DFT results

r2SCAN+U run on Fe1 O3 Ti1 (No. 1) finished: VB1–VB2 splitting in the spin channel of the VBM = 0.01 eV
r2SCAN+U run on B1 Mn1 Na3 O7 P1 (No. 11) finished: VB1–VB2 splitting in the spin channel of the VBM = 0.00 eV
r2SCAN+rVV10 run on UHBr2 (R3m) finished: VB1–VB2 splitting in the spin channel of the VBM = 0.00 eV
r2SCAN+rVV10 run on Cd2 Mn1 Se3 (No. 9) finished: VB1–VB2 splitting in the spin channel of the VBM = 0.01 eV
r2SCAN+U run on Mn4 O7 Si1 (No. 173) finished: VB1–VB2 splitting in the spin channel of the VBM = 0.00 eV
r2SCAN+rVV10 run on Ga4 Hg1 Mn1 Se8 (No. 5) finished: VB1–VB2 splitting in the spin channel of the VBM = 0.00 eV
DFT-r2SCAN run on O5 Se1 V1 (No. 15) finished: VB1–VB2 splitting in the spin channel of the VBM = 0.00 eV
r2SCAN+U run on SrMg14CoO16 (Pmmm) finished: VB1–VB2 splitting in the spin channel of the VBM = 0.00 eV
DFT-r2SCAN run on Ba1 Eu2 O7 Ti2 (No. 139) finished: VB1–VB2 splitting in the spin channel of the VBM = 0.00 eV
r2SCAN+U run on Co1 Li4 O6 Pd1 (No. 5) finished: VB1–VB2 splitting in the spin channel of the VBM = 0.10 eV
r2SCAN+U+rVV10 run on H4 Li1 O14 P4 V1 (No. 2) finished: VB1–VB2 splitting in the spin channel of the VBM = 0.17 eV
r2SCAN+rVV10 run on K3MnZr2Te6 (C2/m) finished: VB1–VB2 splitting in the spin channel of the VBM = 0.54 eV
r2SCAN+U run on FeSbO4 (I-4m2) finished: VB1–VB2 splitting in the spin channel of the VBM = 0.03 eV
r2SCAN+rVV10 run on Cs1 Ir1 K2 O2 (No. 58) finished: VB1–VB2 splitting in the spin channel of the VBM = 0.00 eV
DFT-r2SCAN run on B14 Ca1 Fe1 (No. 74) finished: VB1–VB2 splitting in the spin channel of the VBM = 0.00 eV
r2SCAN+U run on Co1 Hg1 O8 Pu2 (No. 65) finished: VB1–VB2 splitting in the spin channel of the VBM = 0.16 eV
r2SCAN+U run on BaCo2(PO4)2 (P-3) finished: VB1–VB2 splitting in the spin channel of the VBM = 0.00 eV
r2SCAN+U run on Na3Li3MnCl8 (R-3m) finished: VB1–VB2 splitting in the spin channel of the VBM = 0.09 eV
r2SCAN+U+rVV10 run on Br6 Ti1 V1 (No. 162) finished: VB1–VB2 splitting in the spin channel of the VBM = 0.00 eV
r2SCAN+U run on Ca2 Nb1 O6 Ti1 (No. 11) finished: VB1–VB2 splitting in the spin channel of the VBM = 0.00 eV
r2SCAN+U+rVV10 run on Br8 Ge2 Mn1 Sn1 (No. 2) finished: VB1–VB2 splitting in the spin channel of the VBM = 0.32 eV
DFT-r2SCAN run on Mg2 N4 Sr1 Tc1 (No. 31) finished: VB1–VB2 splitting in the spin channel of the VBM = 0.00 eV
r2SCAN+U run on Fr2 I6 U1 (No. 225) finished: VB1–VB2 splitting in the spin channel of the VBM = 0.00 eV
DFT-r2SCAN run on BaCuAs2O7 (P21/c) finished: VB1–VB2 splitting in the spin channel of the VBM = 0.00 eV
r2SCAN+U+rVV10 run on Ca3MnI8 (R-3m) finished: VB1–VB2 splitting in the spin channel of the VBM = 0.08 eV
r2SCAN+U run on Ca1 Mn1 O7 P2 (No. 2) finished: VB1–VB2 splitting in the spin channel of the VBM = 0.01 eV
DFT-r2SCAN run on Co1 Rb1 Rh1 Se3 (No. 11) finished: VB1–VB2 splitting in the spin channel of the VBM = 0.05 eV
DFT-r2SCAN run on Cu1 F3 (No. 204) finished: VB1–VB2 splitting in the spin channel of the VBM = 0.00 eV
DFT-r2SCAN run on Ag1 Cs2 O7 P2 (No. 9) finished: VB1–VB2 splitting in the spin channel of the VBM = 0.00 eV
r2SCAN+rVV10 run on Li3Y2PuTe6 (C2/m) finished: VB1–VB2 splitting in the spin channel of the VBM = 0.07 eV
r2SCAN+U run on Li1 Mn1 O8 P2 (No. 2) finished: VB1–VB2 splitting in the spin channel of the VBM = 0.00 eV
DFT-r2SCAN run on V9Te8 (P1) finished: VB1–VB2 splitting in the spin channel of the VBM = 0.01 eV